Calculated properties

formula & system & theory & remark & result \\
\hline
free-standing (110) slab of monoclinic (P21/c) ZrO$_2$ with 16 cation layers & bare surfaces & one-shot HSE06 on r²SCAN+rVV10 orbitals and geometries & not checked against measurements & E$_{surf}$ (mean of both faces) 1.37 J/m²; ΔE vs. bulk monoclinic (P21/c) 206.5 meV per cation \\
Pca2_1 HfO$_2$ (010) slab in vacuum (6 cation layers) & polar along c, each face carrying 1 NH in place of 1 O per 26 Å² & r²SCAN+rVV10 & not checked against measurements & E$_{surf}$ (mean of both faces, relative to the crystal and free NH3 and H2O at 0 K) 3.02 J/m²; energy measured from bulk monoclinic (P21/c) and reservoirs of free NH$_3$ and H$_2$O at 0 K 872.0 meV per cation; parent-crystal ΔE vs. bulk monoclinic (P21/c) 44.8 meV per cation; energy of reaction of the bare film with NH$_3$ to release H$_2$O, per O replaced by NH (exothermic if negative) 1.136 eV \\
free-standing ($\bar{1}$11) slab of monoclinic (P21/c) Hf$_{0.5}$Zr$_{0.5}$O$_2$ with 3 cation layers & alternating Hf and Zr planes, bare surfaces & HSE06 on r²SCAN+rVV10 geometries & not checked against measurements & E$_{surf}$ (mean of both faces) 1.08 J/m²; ΔE vs. bulk monoclinic (P21/c) 495.7 meV per cation; abs(E$_{vac}$(top face) − E$_{vac}$(bottom face)) 0.02 eV \\